TaCs₂OI₅ [I4mm, No. 107] by WC (remark: doubtful: it includes the strain energy of another functional's geometry) => ΔH_f -1.44 eV atom⁻¹
Ge3TeSSe4 [P3m1] by vdW-DF-C09 (remark: doubtful: it includes the strain energy of another functional's geometry) => ΔH_f -0.14 eV atom⁻¹